r²SCAN predicts that LiNdSb<sub>2</sub>(102) (P4/nmm) has a surface energy of 0.72 J/m2.